DFT results

Formula, Symmetry, Functional, Remark, Result
KGa2PaBr8, P2/m, r²SCAN+rVV10, -, electron occupation of the 3p subshell per potassium atom 6.0; DOS-weighted average of E − E_VBM over occupied K 3p states -13.20 eV; electron occupation of the 4s subshell per gallium atom 1.9; DOS-weighted average of E − E_VBM over occupied Ga 4s states -3.13 eV; electron occupation of the 4p subshell per gallium atom 1.0; electron occupation of the 6d subshell per protactinium atom 2.6
rhombohedral Sc4CuAu2Zn, No. 166, DFT-r2SCAN, -, plasma frequency ωp 4.19 eV; Fermi velocity vF (rms) 4.59 ×10⁵ m/s; electrical resistivity times electron MFP 13.5 ×10⁻¹⁶ Ω m²; minimum plasma frequency 4.13 eV; largest intraband plasma frequency 4.23 eV; best-axis ρλ 13.4 ×10⁻¹⁶ Ω m²
Ba3Cu2Sb4, C2/m, r²SCAN+rVV10, -, average interband dielectric loss factor ε″ over the 800–2500 nm band 7.3
monoclinic C9H24Ga2N2, No. 13, DFT-HSE06, -, computed band gap 6.1 eV
orthorhombic Gd2FeCo2, No. 71, DFT-r2SCAN, -, electron occupation of the 5d subshell per gadolinium atom 2.4; Gd 5d-band center vs. EF (occupied states) -2.07 eV; electron occupation of the 4f subshell per gadolinium atom 7.0; Gd 4f-band center vs. EF (occupied states) -5.04 eV; electron occupation of the 3d subshell per iron atom 6.7; Fe 3d-band center vs. EF (occupied states) -2.56 eV
triclinic CoSb(PO4)2, No. 2, r²SCAN+U, -, NN P–O separation 1.48 Å; NN Co–O separation 1.92 Å; NN Sb–O separation 1.94 Å
K2PtH4, P42/mnm, DFT-r2SCAN, -, B0 18 GPa
rhombohedral Ca2LaNbO6, No. 146, DFT-r2SCAN, -, heat of formation -3.3 eV/atom
trigonal EuTiSbO6, No. 149, DFT-r2SCAN, -, average Bader volume per Eu atom 15.8 Å^3; average Bader volume per Ti atom 6.8 Å^3; average Bader volume per Sb atom 8.8 Å^3; average Bader volume per O atom 14.1 Å^3
orthorhombic Sc2NiP, No. 38, DFT-r2SCAN, "metallic, and in good metals electrons carry most of the heat", K/G 1.65; longitudinal elastic wave velocity (vl) 6.91 km/s; shear sound velocity 4.00 km/s; average sound velocity 4.44 km/s; Debye temp. 517 K; amorphous limit of the lattice thermal conductivity 1.3 W/m-K
orthorhombic CoPt, No. 51, DFT-r2SCAN, -, DOS at the Fermi level 0.66 per eV per atom
tetragonal MgPd15Cu4, No. 123, DFT-r2SCAN, -, average interband dielectric loss factor ε″ over the 800–2500 nm band 38
tetragonal Y2RuGaC, No. 123, DFT-r2SCAN, -, EFG tensor eigenvalue Vzz for Y -15.0 ×10²¹ V/m²; asymmetry parameter of the electric field gradient at Y 0.63; EFG tensor eigenvalue Vzz for Ru -23.5 ×10²¹ V/m²; asymmetry parameter of the electric field gradient at Ru 0.00; Ru quadrupolar coupling constant CQ (absolute value) 261 MHz; highest Ru NQR frequency 78.4 MHz
trigonal CsTlMo2O8, No. 164, DFT-r2SCAN, -, heat of formation -1.9 eV/atom
Y3SnS2, Immm, DFT-r2SCAN, -, imaginary part of the dielectric constant due to interband transitions at 3 eV 8.2; imaginary part of the dielectric constant due to interband transitions at 5 eV 6.5
rhombohedral ScMgZn17, No. 160, DFT-r2SCAN, -, DOS at the Fermi level 0.23 per eV per atom
triclinic C6H12Ga4O18P6, No. 2, r²SCAN+rVV10, -, stiffness matrix element C44 21.9 GPa; stiffness matrix element C55 29.2 GPa; stiffness matrix element C66 23.6 GPa; stiffness matrix element C14 -2.0 GPa; stiffness matrix element C15 5.2 GPa; stiffness matrix element C16 2.4 GPa
orthorhombic IrGa2Ge, No. 63, DFT-r2SCAN, -, stiffness matrix element C44 65.3 GPa; stiffness matrix element C55 66.2 GPa; stiffness matrix element C66 28.8 GPa
monoclinic Cu2MnSnSeS3, No. 8, DFT-r2SCAN, -, stiffness matrix element C11 114 GPa; stiffness matrix element C12 37.3 GPa; stiffness matrix element C13 57.5 GPa; stiffness matrix element C22 111 GPa; stiffness matrix element C23 58.7 GPa; stiffness matrix element C33 90.3 GPa
tetragonal SrCa2Mg2, No. 127, DFT-r2SCAN, -, plasma frequency ωp 3.36 eV; Fermi velocity vF (rms) 4.25 ×10⁵ m/s; electrical resistivity times electron MFP 21.2 ×10⁻¹⁶ Ω m²; minimum plasma frequency 2.98 eV; largest intraband plasma frequency 4.03 eV; best-axis ρλ 15.7 ×10⁻¹⁶ Ω m²
trigonal RbCaPuCl6, No. 163, r²SCAN+U, -, absolute value of the spin moment μS at the Pu site (SOC included) 4.56 μ_B; total spin magnetic moment with spin-orbit coupling 4.86 μB per formula unit
Yb3Ni, Pnma, DFT-r2SCAN, -, volume per atom 26 Å³ per atom
monoclinic Li4PtTiO6, No. 5, DFT-r2SCAN, -, average Bader volume per Li atom 2.9 Å^3; average Bader volume per Pt atom 12.3 Å^3; average Bader volume per Ti atom 6.7 Å^3; average Bader volume per O atom 12.8 Å^3
hexagonal SrZn6Ga4, No. 187, DFT-r2SCAN, -, reflectivity (450 nm) 76 %; reflectivity (550 nm) 74 %; reflectivity (633 nm) 73 %; reflectivity (650 nm) 74 %
Y3CoAl3Si2, P-62m, DFT-r2SCAN, -, average Bader volume per Y atom 15.4 Å^3; average Bader volume per Co atom 24.7 Å^3; average Bader volume per Al atom 13.1 Å^3; average Bader volume per Si atom 29.4 Å^3
tetragonal NdOs2Si2, No. 139, DFT-r2SCAN, 4f levels left out, computed band gap 0.0 eV
cubic MoCo10B3, No. 225, DFT-r2SCAN, -, heat of formation -0.1 eV/atom
Sr4Pd2Ag3, C2/m, DFT-r2SCAN, -, plasma frequency ωp 3.05 eV; Fermi velocity vF (rms) 4.48 ×10⁵ m/s; electrical resistivity times electron MFP 25.5 ×10⁻¹⁶ Ω m²; minimum plasma frequency 2.03 eV; largest intraband plasma frequency 3.62 eV; best-axis ρλ 18.8 ×10⁻¹⁶ Ω m²
trigonal V4Al2CN, No. 164, DFT-r2SCAN, -, plasma frequency ωp 3.85 eV; Fermi velocity vF (rms) 3.47 ×10⁵ m/s; electrical resistivity times electron MFP 13.4 ×10⁻¹⁶ Ω m²; minimum plasma frequency 1.66 eV; largest intraband plasma frequency 4.57 eV; best-axis ρλ 9.93 ×10⁻¹⁶ Ω m²
monoclinic Cu2UO2(AsO4)2, No. 12, r²SCAN+U, -, As quadrupolar coupling constant CQ (absolute value) 31.3 MHz; highest As NQR frequency 17.3 MHz
monoclinic Rb3TlO3, No. 14, DFT-r2SCAN, -, heat of formation -1.2 eV/atom
tetragonal Cu3Ga3SiSe8, No. 81, DFT-r2SCAN, -, ΔE(VB1–VB2) 0.00 eV